Simulation summary

compound & case & theory & remark & result \\
\hline
titanium-doped ZrO2 in the polar Pca2_1 phase, Ti on 6.25% of cation sites & (111) film, -2% epitaxial strain, one Zr30Ti2O64 SQS supercell & r2SCAN meta-GGA & not checked against measurements & one third of the trace of the static dielectric tensor at fixed strain 26.3; ε⊥ (static, normal to the film plane, fixed strain) 27.9; ε∞ (mean) 5.16; long-axis (a) static dielectric constant, strain-clamped 22.3; b-axis static k value at fixed strain 27.9; ε33^S (static, polar axis c) 28.7 \\
amorphous InGaZnO4 (cooled at 3 K/ps) & Ga atom (bonded to 4 O; 3.44 Å from the defect) at interstitial H (charge -1; as a hydroxyl; nearest metals In at 2.3 Å, Ga at 2.5 Å, In at 2.5 Å, Ga at 2.8 Å and Zn at 3.0 Å) & r2SCAN meta-GGA & not checked against measurements; a learned potential made the glass; metals trap two of the electrons, and in HSE06 such forms are almost never as stable as charge +1; without the cell's charged background, about 0.2 eV higher per unit of positive charge; with the core hole its sign may differ & initial-state contribution to the Ga 1s binding energy shift from the average over Ga atoms in the defect-free film -0.08 eV; defect-induced initial-state shift in the Ga 1s binding energy of the same atom 0.17 eV \\
clean p(2×2)-reconstructed Ge(100) surface with asymmetric (buckled) dimers after uptake of 3.1 Br atoms/nm² & reaction Br(g) → Br(surface), simulation cell with a 1.28 nm² cross-section parallel to the surface & HSE06//r2SCAN+rVV10 & r2SCAN+rVV10 missed its lab check on metals & coverage-averaged reaction energy, 0 → this coverage -2.96 eV \\
nonpolar o-phase (Pbcn) HfO2 (011) film with 3 layers of metal ions and vacuum on both sides & indexing cell: 4.9 × 5.7 × 5.2 Å, adsorbates: none & r2SCAN+rVV10 & not checked against measurements; the film left that phase as it relaxed, and what it became depends on the search; the k-mesh can miss a band edge & ionisation energy (mean of both faces) 7.88 eV; mean of the top- and bottom-surface EAs 3.44 eV; calculated electronic band gap (counting any surface states) 4.44 eV \\
gas-phase reaction SiI2(CH3)2 → SiI2CH3 + CH3 & - & r2SCAN-D4//PBE0-D3(BJ) & not checked against measurements & ΔH_298K of reaction 336.8 kJ mol⁻¹ \\
dissociative electron attachment to gas-phase RuHF2 yielding RuHF⁻ + F & - & PBE0-D3(BJ)//ωB97X-D3(BJ) & not checked against measurements & thermochemical threshold Eth(0 K) 3.00 eV \\
amorphous SiO2 with 4.1 OH per 100 Å² of surface & tricarbonyl(cycloheptatriene)molybdenum adsorbed on a full inhibitor layer of acetic acid (bound by AcOH + OH* → C2H3O2* + H2O; 3.4 per nm²), cell footprint 1.45 nm² & HSE06-D3(BJ)//r2SCAN+rVV10 & not checked against measurements; one patch of a glass that a learned potential made; the slab has a lower form & adsorption energy of the intact molecule, negative when bound -0.78 eV \\
clean (110)-oriented NiAl surface & Si atom (bonded to 2 N and 2 C) of intact adsorbed SiMe2(NMe2)2, surface coverage 1.08 nm⁻² & r2SCAN ΔSCF on r2SCAN+rVV10 geometries & not checked against measurements; the hole is probably overscreened in this small cell & core-level Si 2p3/2 binding-energy shift (relative to Si bonded to 2 N and 2 C in gaseous SiMe2(NMe2)2, after adding the adsorbate-free surface's work function) 1.14 eV; final-state (screening) part of the Si 2p3/2 shift (relative to Si bonded to 2 N and 2 C in gaseous SiMe2(NMe2)2, after adding the adsorbate-free surface's work function) -1.67 eV \\
amorphous In-Ga oxide (In:Ga = 1:2) & O atom (bonded to 2 In and 1 Ga at 1.81 to 2.20 Å), defect-free, quenched sample 1 & r2SCAN meta-GGA & such values missed their lab check; a learned potential made the glass & electric quadrupole coupling constant C_Q of the O-17 nucleus 6.50 MHz; quadrupolar asymmetry parameter ηQ 0.57 \\
clean Si(100)-p(2×2) with buckled dimers & surface Si atom (bonded to 3 Si, and to S of the adsorbate; 0.4 Å below the adsorbate-free surface's top heavy atom) beside intact adsorbed COS, surface coverage 0.85 nm⁻² & HSE06 ΔSCF on r2SCAN+rVV10 geometries & its lab check passed, but had no case like this; partly dissociated, with a bond stretched by over 18% & Si 2p3/2 core-level binding energy (CLBE, from the surface's pre-adsorption vacuum level, aligned to one measured peak) 104.51 eV; Si 2p3/2 binding energy shift relative to the substrate peak 0.22 eV \\
Ag & Ru-vacancy complex (V_{Ag}–Ru_{Ag}), in the lowest-energy configuration along its migration path & RPBE & - & m_loc (solute) 0.0 Bohr magnetons; change in total magnetic moment due to the defect 0.0 Bohr magnetons \\
Cl on S's site beside Cl on S's site in the same plane in free-standing monolayer 2H-WS2 & - & HSE06 hybrid DFT & a charge is only barely stable & ground-state charge for electron chemical potential at midgap 1 e; maximum stable charge state 2 e; most negative stable charge state -1 e \\